Simulation summary

Calculations on Be on Si's site next to interstitial H in 4H-SiC (P63mc) (4H polytype, charge -1, on the Si site with 4 C at 1.89 to 1.90 Å) with r2SCAN yield a Bader charge of C (one atom 1.9 Å from the defect's centre) of -2.00 e, a Bader charge of C (mean over 3 atoms 2.0 Å from the defect's centre) of -2.77 e, a Bader charge of Si (mean over 3 atoms 2.9 Å from the defect's centre) of 2.75 e, a Bader charge of Si (one atom 3.0 Å from the defect's centre) of 2.73 e, a Bader charge of Si (mean over 3 atoms 3.1 Å from the defect's centre) of 2.72 e and a Bader charge of Si (mean over 3 atoms 3.3 Å from the defect's centre) of 2.74 e.